Within DD-PBE0 on HSE06 geometries, a Rh interstitial in silicon (charge 0, spin 1/2, about C2v symmetry, nucleus: Rh with 10 Si at 2.41 to 2.89 Å, part of the defect and with the most spin) (remark: transition-metal guests' couplings missed their lab check; sensitive to the k-mesh; the orbital term is left out, and may be large) is found to have an isotropic ¹⁰³Rh hyperfine coupling a of 22.2 MHz and an axial ¹⁰³Rh hyperfine coupling b (A∥ = a + 2b) of 11.2 MHz.
Within r2SCAN on HSE06 geometries, a Rh-for-Ga substitution in monoclinic IGZO [P2/m] (Ga and Zn ordered in rows, charge +1, spin 1/2, about Cs symmetry, nucleus: Rh with 5 O at 1.86 to 2.05 Å, part of the defect and with the most spin) (remark: transition-metal guests' couplings missed their lab check; the orbital term is left out, and may be large) is found to have an isotropic ¹⁰³Rh hyperfine coupling a of 47.6 MHz and an axial ¹⁰³Rh hyperfine coupling b (A∥ = a + 2b) of 21.6 MHz.